- Be1 N2 O1 Sr3 (P4/mmm), (110)-oriented surface, slab thickness = 10.6 Å: HSE06 ⟨d_NN⟩ 2.063 angstrom, slab thickness d between the centres of the outermost atoms 8.173 angstrom, shortest interatomic distance 1.536 angstrom
- Hf2RuZn (P4/mmm), (110) surface, 6.8 Å film: r2SCAN ⟨d_NN⟩ 2.742 angstrom, slab thickness d between the centres of the outermost atoms 4.646 angstrom, shortest interatomic distance 2.655 angstrom
- Te3 Ti2 (C2/m), (010)-oriented surface, slab thickness = 3.7 Å: r2SCAN ⟨d_NN⟩ 2.639 angstrom, slab thickness d between the centres of the outermost atoms 5.045 angstrom, shortest interatomic distance 2.583 angstrom
- Cr1 Ge1 Zr1 (P-62m), (10-10)-oriented surface, slab thickness = 17.5 Å: PBEsol ⟨d_NN⟩ 2.576 angstrom, slab thickness d between the centres of the outermost atoms 16.10 angstrom, shortest interatomic distance 2.429 angstrom
- Al1 Fe1 Ge1 (P4/nmm), (001)-oriented surface, slab thickness = 5.5 Å: r2SCAN ⟨d_NN⟩ 2.414 angstrom, slab thickness d between the centres of the outermost atoms 3.054 angstrom, shortest interatomic distance 2.374 angstrom
- Sn3SeTe2 (P-3m1), (11-20) surface, 6.5 Å film: r2SCAN ⟨d_NN⟩ 2.968 angstrom, slab thickness d between the centres of the outermost atoms 4.283 angstrom, shortest interatomic distance 2.791 angstrom
- Ga5 In1 S2 Te4 (Cm), ultrathin sheet, 3-layer: r2SCAN+D3(BJ) ⟨d_NN⟩ 2.484 angstrom, vertical distance between the top and bottom atoms 20.87 angstrom, average interlayer distance d 7.583 angstrom
- Cd3 Mg2 S3 Se2 (R3m), (11-20)-oriented surface, slab thickness = 4.1 Å: HSE06 ⟨d_NN⟩ 2.449 angstrom, slab thickness d between the centres of the outermost atoms 2.800 angstrom, shortest interatomic distance 2.358 angstrom
- C2 Rh1 U2 (I4/mmm), (001)-oriented surface, slab thickness = 12.3 Å: PBEsol ⟨d_NN⟩ 2.216 angstrom, slab thickness d between the centres of the outermost atoms 10.45 angstrom, shortest interatomic distance 2.116 angstrom
- Mg6AuGa, (100) film, about 7 Å thick ({110} on the underlying tetragonal axes), with Cd for the outermost Mg: PBEsol ⟨d_NN⟩ 2.884 angstrom, vertical distance between the top and bottom atoms 5.378 angstrom, distance from a substituted site to the nearest host atom in the film 2.907 angstrom
- Bi2 Li3 Sm1 (P-3m1), (11-20)-oriented surface, slab thickness = 9.4 Å: PBEsol ⟨d_NN⟩ 2.835 angstrom, slab thickness d between the centres of the outermost atoms 7.415 angstrom, shortest interatomic distance 2.731 angstrom
- Pd4 Sb2 Y1 (P4_2/mnm), (001)-oriented surface, slab thickness = 8.6 Å: r2SCAN ⟨d_NN⟩ 2.704 angstrom, slab thickness d between the centres of the outermost atoms 6.837 angstrom, shortest interatomic distance 2.605 angstrom